Simulation summary

When tetragonal SrCuO2 is calculated with PBEsol, the atomic volume is 13.0 Å³/atom. We ran PET-OMAD-S (machine-learned potential) on rhombohedral Nb3Mo3SiGe [R3, no. 146] and found that its modulus of rigidity (Hill average) is 97.07 GPa, its Young's modulus (Voigt–Reuss–Hill average) is 250.2 GPa, its c11 is 323.7 GPa, its c12 is 129.8 GPa, its c13 is 140.1 GPa and its c33 is 311.5 GPa.